Simulation summary

At the harmonic transition-state theory on rev-vdW-DF2 level, the reaction AlH2Cl* → AlHCl* + H* on Al/Rh-terminated RhAl(110) (remark: this method missed its lab check on barriers; an earlier saddle may be higher) shows a log10 of the forward rate constant in s⁻¹ (200 °C) of 13.0, a log10 of the forward rate constant in s⁻¹ (300 °C) of 13.0, a log10 of the forward rate constant in s⁻¹ (400 °C) of 13.0 and a log10 of the reaction probability per collision from the gas (300 °C) of 0.0.
At the r²SCAN level, a Ga atom (bonded to 4 O; 3.37 Å from the defect) at an O vacancy holding two H (charge +2; as one H on metal and a hydroxyl; the missing O was bonded to 2 In, 1 Ga and 1 Zn; nearest metals Ga at 1.8 Å, In at 2.2 Å, Zn at 2.5 Å, In at 2.5 Å and In at 3.6 Å) in amorphous In-Ga-Zn oxide (In:Ga:Zn = 2:3:1) (remark: not checked against measurements; a learned potential made the glass; without the cell's charged background, about 0.2 eV higher per unit of positive charge; with the core hole its sign may differ) shows an initial-state Ga 1s binding-energy shift (relative to its element's mean in the defect-free film) of -0.04 eV and an initial-state Ga 1s binding-energy shift (relative to the same atom without the defect) of 0.08 eV.
According to DFT-LDA, antipolar orthorhombic (Pbca) HfO2 with Be on 3.12% of the cation sites and compensating vacancies on 1.56% of the O sites (stress-free, one quasi-random Hf31BeO63 cell) (remark: not checked against measurements) has a shortest edge of the pseudocubic cell of 4.963 Å, a middle edge of the pseudocubic cell of 4.988 Å and a longest edge of the pseudocubic cell of 5.172 Å.
At the r²SCAN level, a Ga atom (bonded to 4 O; to 5 O without the defect; 3.85 Å from the defect) at an O vacancy (charge 0; the missing O was bonded to 3 Ga; nearest metals Ga at 1.5 Å, Ga at 1.6 Å, Ga at 2.5 Å, Ga at 3.3 Å and Ga at 3.3 Å) in glassy Ga2O3 (remark: such values missed their lab check; a learned potential made the glass) shows a quadrupole coupling C_Q of ⁷¹Ga of 22.8 MHz and a field-gradient asymmetry η of 0.37.
According to r2SCAN+rVV10, tetragonal (P42/nmc) Hf0.5Zr0.5O2:Mg with Mg at a cation-site fraction of 3.12% and compensating V_O at an O-site fraction of 1.56% (εxx = εyy = 0% referred to the polar phase's (001) plane, this phase's own lowest-energy orientation, one SQS realization, Zr16Hf15MgO63) (remark: this method missed its lab check) has an energy relative to the polar Pca21 film of 43.5 meV per formula unit.
At the r²SCAN level, O_i in the Mo(110)/a-SiO2/Mo(110) stack with 1.8 excess O per nm² (separation of 1.4 Å from the electrode's top atomic plane facing interface 2, areal concentration 8.9×10¹³ cm⁻²) (remark: one site in one model; includes a wider rearrangement of the stack; only its sign was checked against measurements) shows a shift of the electron barrier (positive if the effective work function rises) of 0.04 eV.
At the transition-state theory on optB88-vdW//r2SCAN+rVV10 level, the reaction Hf(NMe2)4 → C8H23HfN4* + H* (by C-H scission; Hf(NMe2)4 = tetrakis(dimethylamido)hafnium) at a full inhibitor layer of butanethiol (bound by BuSH → C4H9* + S* + ½ H2; 2.7 per nm²) on bare W(110) (1.48 nm² cell, gas at 10 Pa) (remark: not checked against measurements; assumes that the H is carried off; with estimated vibrations) shows a log10 of the net rate per site in s⁻¹, ignoring competing reactions (150 °C) of 0.1, a log10 of the net rate per site in s⁻¹, ignoring competing reactions (250 °C) of -1.2 and a log10 of the net rate per site in s⁻¹, ignoring competing reactions (350 °C) of -2.1.
At the GGA-PBEsol level, the [0-11] step (for a miscut toward (100)) on the (211) surface of cubic Mo (molybdenum) (Im-3m) (one atomic layer in height, derived from (12 5 5) without reconstruction, steps separated by terraces of width 15.3 Å) shows a lowering of the step energy by relaxation (per period) of 31 meV, a number of missing neighbours per period (within 3.25 Å, beyond the terraces') of 0.67, a step period of 4.42 Å and a step height of 1.28 Å.